First-principles data

r2SCAN+U predicts that Mg2TiO2(BO3) (Pbam) has a calculated band gap E_g of 1.89 eV. DFT (r2SCAN) predicts that NbRhSb (F-43m) has a real relative permittivity (n² − k²) at 633 nm of 18 and an ε″(633 nm) of 5.6. r2SCAN+rVV10 gives CdGaCl4 (P-1) a mean energy of the filled chlorine 3p states measured from the valence band edge of -3.02 eV. DFT (r2SCAN) predicts that LaRhAu2 (C2/c) has a DOS at E_F of 0.36 per eV per atom. DFT (r2SCAN) gives Nb3Mo (Fm-3m) an interband contribution to ε_2 at 3 eV of 20 and an interband contribution to ε_2 at 5 eV of 21. r2SCAN+rVV10 predicts that NpOF3 (C2/m) has a Np–O nearest-neighbor distance of 1.83 angstrom and a Np–F nearest-neighbor distance of 2.03 angstrom. r2SCAN+rVV10 gives Tl2SnTeO6 (P-31c) an energy spacing of the two uppermost valence bands of 0.61 eV. DFT (r2SCAN) gives BaCa2La (R3m) a width of the energy range where the principal components of Re ε differ in sign of 0.00 eV and a mean imaginary dielectric constant ε₂ due to interband transitions at wavelengths of 800 to 2500 nm of 31. r2SCAN+SOC predicts that Y3AlO6 (Cmc21) has a magnitude of the valence-band spin splitting of 1 meV and a conduction-band spin splitting Δ_c of 0.00 meV. DFT (r2SCAN) predicts that BaAuSn2 (Cmcm) has a shear modulus G of 25.1 GPa, an E of 64.9 GPa, a transverse contraction ratio of 0.29, a density of 8.07 g/cm^3, a bulk modulus −V(∂P/∂V) of 51.2 GPa and a universal anisotropy of 0.36. DFT (r2SCAN) predicts that Ti3Ni4Ga2 (P-3m1) has a DOS at E_F of 0.71 per eV per atom. r2SCAN+rVV10 gives C5H6MnN8 (Fdd2) a C–H nearest-neighbor distance of 1.08 angstrom, a N–N nearest-neighbor distance of 1.15 angstrom, a C–N nearest-neighbor distance of 1.33 angstrom and a Mn–N nearest-neighbor distance of 2.14 angstrom. DFT (r2SCAN) predicts that Rh3Zn2Si (Cmmm) has a DOS at E_F of 0.22 per eV per atom. DFT (r2SCAN) gives Co5Zn2GaB2 (P4/mbm) a formation energy from the elements of -0.11 eV atom⁻¹. DFT (r2SCAN) predicts that CsLiThO3 (Cmcm) has an electron effective mass along a of 0.88 m₀, an effective mass of electrons along the crystallographic c axis of 1.7 m₀ and a m_e* along b of 11 m₀. r2SCAN+rVV10 predicts that C14H20N6O8S2Zn (P-1) has a cell volume per atom of 9.7 Å^3/atom.